Simulation summary

HSE06 with spin-orbit coupling gives defect chalcopyrite MgGa2Se4 a spin splitting at the conduction edge in HSE06 of 0.000 meV, a linear coefficient of the conduction edge's spin splitting in HSE06 of 0.03 eV Å, a share of Rashba's pattern in the conduction edge's spins in HSE06 of 0.00 %, a valley splitting of the valence edge in HSE06 of 0.000 meV and an excess of the least direct gap over the band gap with spin-orbit coupling in HSE06 of 0.00 eV.
HSE06 with spin-orbit coupling gives Pb2ZrTiO6 (I4mm) a spin splitting at the conduction edge in HSE06 of 22 meV, a linear coefficient of the conduction edge's spin splitting in HSE06 of 0.46 eV Å, a share of Rashba's pattern in the conduction edge's spins in HSE06 of 100 %, a share of the conduction edge's spins on one axis in HSE06 of 50 %, an overall share of the conduction edge's spins on one axis in HSE06 of 50 % and a valley splitting of the valence edge in HSE06 of 0.000 meV.